{"formula": "YAu3", "sg": "Pmmn", "case": "(001) surface", "xc": "the study of adsorption in HSE06 (starting from r²SCAN's structures)", "adsorption energy E_ads of O at the HSE06 level [eV]": 0.87}
{"formula": "KTiW₃Si₈N₁₆", "sg": "P6̄m2, hexagonal", "case": "(0001) face", "xc": "the study of adsorption in HSE06 (starting from r²SCAN's structures)", "adsorption energy E_ads of O at the HSE06 level [eV]": 3.10}
{"formula": "BaSrC₃", "sg": "C2/m, monoclinic", "case": "(001) face", "xc": "the study of adsorption in HSE06 (starting from r²SCAN's structures)", "adsorption energy E_ads of O at the HSE06 level [eV]": 0.19, "adsorption energy E_ads of S at the HSE06 level [eV]": -1.62, "HSE06 adsorption energy of O relative to that of S [eV]": 1.81}
{"formula": "MgTi₃N₄", "sg": "Pm3̄m, cubic", "case": "(100) face", "xc": "the study of adsorption in HSE06 (starting from r²SCAN's structures)", "remark": "on one of two sides that nearly tie", "adsorption energy E_ads of O at the HSE06 level [eV]": -0.02}
{"formula": "Pd₂Cd₂Al", "sg": "I4/mmm, tetragonal", "case": "(001) face", "xc": "the study of adsorption in HSE06 (starting from r²SCAN's structures)", "adsorption energy E_ads of O at the HSE06 level [eV]": 1.11}
{"formula": "AgZn₂InTe₄", "sg": "I4̄2m, tetragonal", "case": "(102) face", "xc": "the study of adsorption in HSE06 (starting from r²SCAN+rVV10's structures)", "adsorption energy E_ads of O at the HSE06 level [eV]": 2.10, "adsorption energy E_ads of S at the HSE06 level [eV]": 0.74, "HSE06 adsorption energy of O relative to that of S [eV]": 1.35}
{"formula": "AgAuSe", "sg": "C2/m, monoclinic", "case": "(111̄) face", "xc": "the study of adsorption in HSE06 (starting from r²SCAN's structures)", "adsorption energy E_ads of O at the HSE06 level [eV]": 2.69, "adsorption energy E_ads of S at the HSE06 level [eV]": 0.87, "HSE06 adsorption energy of O relative to that of S [eV]": 1.82}
{"formula": "Sc₂GeSe", "sg": "P4/nmm, tetragonal", "case": "(001) face", "xc": "the study of adsorption in HSE06 (starting from r²SCAN's structures)", "adsorption energy E_ads of O at the HSE06 level [eV]": 0.98}
{"formula": "BaPtSe₂", "sg": "Cmcm, orthorhombic", "case": "(110) face", "xc": "the study of adsorption in HSE06 (starting from r²SCAN+rVV10's structures)", "adsorption energy E_ads of O at the HSE06 level [eV]": 1.38, "adsorption energy E_ads of S at the HSE06 level [eV]": 0.33, "HSE06 adsorption energy of O relative to that of S [eV]": 1.05}
{"formula": "Zn₂SnGeN₄", "sg": "Pmn2₁, orthorhombic", "case": "(010) face", "xc": "the study of adsorption in HSE06 (starting from r²SCAN+rVV10's structures)", "adsorption energy E_ads of O at the HSE06 level [eV]": 2.68, "adsorption energy E_ads of S at the HSE06 level [eV]": 0.36, "HSE06 adsorption energy of O relative to that of S [eV]": 2.32}
{"formula": "BaHgSe₂", "sg": "Pmc2₁, orthorhombic", "case": "(010) face", "xc": "the study of adsorption in HSE06 (starting from r²SCAN+rVV10's structures)", "adsorption energy E_ads of O at the HSE06 level [eV]": 1.48, "adsorption energy E_ads of S at the HSE06 level [eV]": 0.59, "HSE06 adsorption energy of O relative to that of S [eV]": 0.89}
{"formula": "Ba₂C₃", "sg": "C2/m, monoclinic", "case": "(001) face", "xc": "the study of adsorption in HSE06 (starting from r²SCAN's structures)", "adsorption energy E_ads of O at the HSE06 level [eV]": 0.11, "adsorption energy E_ads of S at the HSE06 level [eV]": -1.59, "HSE06 adsorption energy of O relative to that of S [eV]": 1.70}
{"formula": "Ni₁₂Zn₄N₃", "sg": "Im3̄m, cubic", "case": "(100) face", "xc": "the study of adsorption in HSE06 (starting from r²SCAN's structures)", "adsorption energy E_ads of O at the HSE06 level [eV]": -0.04}
{"formula": "Mo₅InB₅", "sg": "Cmmm, orthorhombic", "case": "(010) face", "xc": "the study of adsorption in HSE06 (starting from r²SCAN's structures)", "adsorption energy E_ads of O at the HSE06 level [eV]": 1.24}
{"formula": "stannite CuZn₂InSe₄", "case": "(102) face", "xc": "the study of adsorption in HSE06 (starting from r²SCAN's structures)", "adsorption energy E_ads of O at the HSE06 level [eV]": 2.50, "adsorption energy E_ads of S at the HSE06 level [eV]": 0.91, "HSE06 adsorption energy of O relative to that of S [eV]": 1.58}
{"formula": "HgZn₃Te₄", "sg": "I4̄2m, tetragonal", "case": "(102) face", "xc": "the study of adsorption in HSE06 (starting from r²SCAN+rVV10's structures)", "adsorption energy E_ads of O at the HSE06 level [eV]": 2.00, "adsorption energy E_ads of S at the HSE06 level [eV]": 0.72, "HSE06 adsorption energy of O relative to that of S [eV]": 1.28}